DFT results

Crystal, Space group, Case, Functional, Calculated band gap [eV]
GaAl3AsSb3, P3m1, "+2.4% uniaxial strain along [0001], other dimensions held", PBEsol+D3(BJ), 0.00
cubic LiTaIrAl, "F-43m, no. 216", -, LDA, 0.32
Hg3Zn4Se7, R3, -, PBEsol, 0.15
hexagonal RbAlSi, "P-6m2, no. 187", -, HSE06, 0.85